First-principles data

crystal, space group, method, density [g/cm^3], decomposition energy ΔE_d (compound minus competing phases) [meV atom⁻¹], energy of cohesion [eV atom⁻¹]
Li2BaSe2, I4/mmm, DFT-r2SCAN, 4.44, 31, 3.83